DFT results

(101)-oriented α-cristobalite SiO2 with 4.9 single surface silanol groups per square nanometer, etch step (*O)Si(OH)3 + H2O(g) → *OH + Si(OH)4(g) (H2O breaking the last Si-O back bond; once the site has reacted with 2 H2O), periodic slab with a lateral area of 1.63 nm² by HSE06-D3(BJ)//r2SCAN+rVV10 with a ωB97M-V cluster correction (remark: r2SCAN+rVV10 missed its lab check on barriers; a higher saddle may lie on the way) => activation energy Ea with respect to the adsorbed reactant state 1.75 eV, ΔE‡ measured from the separated reactants 1.01 eV, transition-state energy relative to the adsorbed products 1.31 eV
pristine Cu(111), reaction HfCp(NMe2)3 → Hf(C5H5)(NMe2)2* + NMe2* (HfCp(NMe2)3 = (cyclopentadienyl)tris(dimethylamido)hafnium) at a full inhibitor layer of pyridine (bound by pyridine → C5H4N* + ½ H2; 4.7 per nm²), A = 1.48 nm², P = 10 Pa by transition-state theory on r2SCAN+rVV10 (remark: not checked against measurements; a surface atom is drawn up, over an unknown barrier; from a constrained structure, not a true saddle; with estimated vibrations) => log10(ν / s⁻¹) of the reaction out of the adsorbed state at 250 °C 9.8, log10(k/s⁻¹) from the adsorbed state at 250 °C -26.8